{"compound": "4H-carborundum", "system": "defect pair of substitutional vanadium on the Si site and substitutional Be on the Si site, 4H polytype, charge 0, spin 1/2, on the hexagonal site of Si and the quasi-cubic site of Si, about C1 symmetry, nucleus: Si with 4 C at 1.86 to 1.90 Å, 1.86 Å from the atom with the most spin, the 2nd highest in isotropic coupling's size of 3 such", "method": "DD-PBE0 on HSE06 geometries", "remark": "the isotropic part lacks core polarization", "²⁹Si isotropic hf coupling (Axx + Ayy + Azz)/3 [MHz]": 22.4, "anisotropic part b of the silicon-29 hyperfine interaction (where A∥ = a + 2b) [MHz]": 0.62}
{"compound": "elemental silicon", "system": "defect pair of the Fe interstitial and a substitutional Au dopant, charge +1, spin 1, about Cs symmetry, nucleus: Si with 4 Si at 2.35 to 2.36 Å, 4.94 Å from the atom with the most spin", "method": "r²SCAN on HSE06 geometries", "remark": "may be spin-contaminated; the isotropic part lacks core polarization", "²⁹Si isotropic hf coupling (Axx + Ayy + Azz)/3 [MHz]": 9.55, "anisotropic part b of the silicon-29 hyperfine interaction (where A∥ = a + 2b) [MHz]": 1.29}